Calculated properties

| compound | symmetry | theory | remark | energy of mixing from InAlO3 and InGaO3 in the R3m structure [meV/atom] |
|---|---|---|---|---|
| monoclinic In2AlGaO6 | No. 6 | LDA | doubtful: it includes the strain energy of another functional's geometry | -1.682 |